The neutral nitrogen vacancy in Li12Mg3Hf2Zr7N18 (#12) (N-rich) was studied in r2SCAN, where its formation energy equals 4.09 eV.
Ba3Sr3Ga2N6 (#174) was studied in HSE06, where its theoretical smallest direct gap equals 1.16 eV.
Within r2SCAN, Sr2YTaO6 (P21/c) is found to have a ΔEf of -3.47 eV/atom.
Within r2SCAN+rVV10, In4TeSe3 (#156) is found to have a compression modulus of 26 GPa.
TlSbO2 (#15) was studied in r2SCAN+rVV10, where its V/N equals 19.9 Å³/atom.
Cs2GeTe3 (#12) was studied in r2SCAN, where its ΔEf equals -0.76 eV/atom.
Within PBEsol, Pt11Ge6 (#115) is found to have a mass per unit volume of 14.80 g/cm3, an energy relative to competing phases of 55 meV atom⁻¹ and a N(EF) of 0.33 per eV per atom.
Within HSEsol, Si6P2S9 (#5) is found to have a magnetization M of 0.00 Bohr magnetons per atom.
Within r2SCAN, KNiCu5AlAs2 (#160) is found to have a V/N of 15.9 Å³/atom.
Interstitial hydrogen in AgBeGaTe3 (#9) was studied in r2SCAN+rVV10, against HSE06's band edges, where its ionisation energy of the defect's deepest level with respect to the closer band edge equals 0.82 eV, its donor energy level below the bottom of the conduction band equals 1.00 eV, its EA − EV equals 0.82 eV and its ΔE_form(H_i, q = +1) at the VBM equals 1.03 eV.
Within HSE06, CaSiTeO6 (#149) is found to have a theoretical smallest direct gap of 5.79 eV.
Within r2SCAN+rVV10, the (0001) surface of Cs2O (P-3m1) is found to have a specific surface energy of 0.10 J m-2.
Within r2SCAN, an AcAlO3(310) slab (#221) is found to have a specific surface energy of 1.76 J m-2.
Within r2SCAN+rVV10, the (010) surface of LaMoB4 (Cmmm) is found to have a vacuum work function of 2.42 eV.
Zr2SbN2 (#164) was studied in PBEsol, where its compression modulus equals 132 GPa.
a beta′-MgAg(111) slab was studied in r2SCAN, where its specific surface energy equals 1.08 J m-2.
The (120) surface of Hf2ZrO6 (Pca21) was studied in r2SCAN, where its specific surface energy equals 1.63 J m-2.
Within r2SCAN, a BaCaH4(001) slab (#129) is found to have an E_vac − E_VBM of 3.36 eV.
NbSbO5 (Cc) was studied in PBEsol, where its mass per unit volume equals 5.91 g/cm3 and its energy relative to competing phases equals -21 meV atom⁻¹.
GeSi2Te4S2 (#122) was studied in r2SCAN, where its ΔEf equals -0.25 eV/atom.
Within TASK, LiBaGa2AlN4 (#87) is found to have a theoretical Eg^dir − Eg (TASK) of 0.00 eV.
Within r2SCAN, Hf6Cd4Tl2N3 (#156) is found to have a theoretical energy band gap of 0.00 eV.
The (012) surface of Hf2Zr4AgHg (Pmmm) was studied in r2SCAN+rVV10, where its specific surface energy equals 2.15 J m-2.
Cs2TaVN4 (I-4) was studied in r2SCAN+rVV10, where its magnetization M equals 0.00 Bohr magnetons per atom.